DFT results

Ba2CoO3 (space group Immm) | BEEF-vdW | net moment 0.3 μB per atom
Fe3Si4 (space group I4/mmm, no. 139) | DFT-PBEsol | transverse speed of sound in a polycrystal 3.583 km/s | elastic Debye temperature 542.0 K
S2SeTeZn4 (space group Amm2, no. 38) | SevenNet-0+D3(BJ) (machine-learned potential) | shear modulus (Hill average) 18.07 GPa | Young's modulus (Hill average) 49.56 GPa | Poisson's ratio (Hill average) 0.371 | longitudinal speed of sound in a polycrystal 4.225 km/s | transverse speed of sound in a polycrystal 1.914 km/s | elastic Debye temperature 227.9 K
BaBi2O6Pd (space group R3, no. 146) | SevenNet-l3i5 (machine-learned potential) | lowest optical phonon at the zone centre (negative if imaginary) 71.12 cm⁻¹
Ag2CaGeSi (space group I4mm, no. 107) | DFT-r2SCAN | resistivity from phonons at 300 K (in the basal plane) 12.32 μΩ cm | resistivity from phonons at 300 K (along c) 7.666 μΩ cm | electron-phonon coupling constant λ 0.270 | electrons' mean free path at 300 K 15.50 nm
MgNa2Se4Sn (space group I-4, no. 82), at 1 GPa | DFT-PBEsol (remark: doubtful: it relaxed to a cell whose proportions differ from the given one's by over 8%) | lowest optical phonon at the zone centre (negative if imaginary) 50.62 cm⁻¹
MgNi4Sc (space group F-43m, no. 216) | DFT (LDA) | volume 12 Å³ per atom
CuGa2Ti (space group P4/mmm, no. 123) | PBEsol+DMFT | largest lasting moment of a d shell in the paramagnet 0.148 μB | largest instantaneous moment of a d shell 1.655 μB | mass enhancement of the quasiparticles 1.144
Lu2O6TiZn (space group R-3, no. 148) | DFT-r2SCAN | hole mass (harmonic mean over directions) 1.058 m_e
AlAsInSb (space group Pmm2, no. 25), uniaxial strain ∥ [010]: +1.2% | HISS+SOC | calculated smallest direct gap 1.076 eV | energy relative to the unstrained cell 1.136 meV/atom | uniaxial stress, positive in tension 1.070 GPa
MgCu2SiTe4 (space group I-42m) | DFT-r2SCAN (remark: without LO-TO splitting) | top optical phonon 353 cm⁻¹
AlNi3YZn (space group P2/m, no. 10) | DFT-PBEsol | lowest optical phonon at the zone centre (negative if imaginary) 90.53 cm⁻¹ | electron-phonon coupling constant λ 0.266 | electrons' mean free path at 300 K 8.527 nm
Al3As4Ga (space group Cm, no. 8) | DFT-PBEsol | volume 23 Å³ per atom
CdGe2MgP4 (space group I-4, no. 82) | DFT-PBEsol | energy of formation -0.2 eV per atom
Au2CdI4 (space group I-42m, no. 121) | WC | hole mass (harmonic mean over directions) 0.378 m_e
wurtzite cadmium selenide, (11-20) biaxial strain, ε = +1.6% | B3PW91 | calculated band gap 1.5 eV [measured: unstrained CdSe (P63mc): band gap 1.7 eV (300 K)]
Ga4Ge3O14Si (space group R-3m, no. 166) | DFT (LDA) | mean electron mass 0.22 electron masses
Ba3STe2 (space group I4/mmm, no. 139) | DFT-PBEsol | elastic Debye temperature 194.3 K
C2N4NbV5 (space group Amm2, no. 38) | r2SCAN+SOC | density of states within about 0.4 eV of the Fermi level 0.334 states/eV per atom
AlGaIn3P5 (space group Cm, no. 8), at 4 GPa | DFT-r2SCAN | calculated band gap 1.7 eV
platinum(II) sulfide (space group P42/mmc, no. 131), (100) biaxial strain, ε = -4.5% | r2SCAN+SOC | calculated smallest direct gap 0.692 eV [measured: unstrained PtS (tetragonal, B17, P42/mmc): optical gap 0.8 eV (polycrystal)]
AlGaIn2Se4 (space group C2, no. 5) | DFT-PBEsol (remark: doubtful: the gap is so narrow that the bands may be inverted) | mean electron mass 0.31 electron masses
AgAu4Sn3 (space group Pmm2, no. 25), uniaxial strain ∥ [001]: +2% | PET-OMat-S (machine-learned potential) | energy relative to the unstrained cell 0.634 meV/atom | uniaxial stress, positive in tension 0.414 GPa
SiSSe (space group P21/c) | PET-OMAD-S+D3(BJ) (machine-learned potential) | energy of formation -0.6 eV per atom